formula & case & theory & remark & result \\
\hline
ZnO in the B4 (wurtzite) structure & at zero stress & r²SCAN+rVV10 & - & (Z*_11 + Z*_22)/2 of Zn, mean, with axis 3 along c 2.09 e; mean BEC of Zn along c 2.14 e; (Z*_11 + Z*_22)/2 of O, mean, with axis 3 along c -2.09 e; mean BEC of O along c -2.14 e \\
Ru(0001) (clean surface) & C atom (bonded to H, 2 C and Hf; one of 5 alike) of intact adsorbed HfCp2Me2, 0.99 nm⁻² coverage & PBEsol ΔSCF on r²SCAN+rVV10 geometries & not checked against measurements; at best metastable, as a reacted form is lower; a charge-transfer final state, so the main line may lie higher & core-level C 1s binding-energy shift (relative to C bonded to H, 2 C and Hf in gaseous HfCp2Me2, after adding the adsorbate-free surface's work function) 0.15 eV \\
freestanding ZrO₂ membrane with (010) faces and 2 cation layers, derived from the monoclinic P21/c polymorph & pristine surface & HSE06 on r²SCAN+rVV10 geometries & not checked against measurements; it may have no barrier to the lower form; only metastable & surface energy per unit area (mean of both faces) 1.98 J/m^2; excess energy over the monoclinic bulk crystal (space group P21/c) 1651.9 meV per cation; absolute value of the vacuum-level discontinuity across the film 0.01 eV \\
tetragonal (P42/nmc) HfO2 & clamped to the polar phase's (011) plane at -3% biaxial strain, in its own lowest orientation & r²SCAN & not checked against measurements; the tetragonal cell is distorted, and is tetragonal only on average & shortest cell edge in the pseudocubic setting 5.089 Å; intermediate edge length of the pseudocubic cell 5.129 Å; longest edge of the pseudocubic cell 5.384 Å \\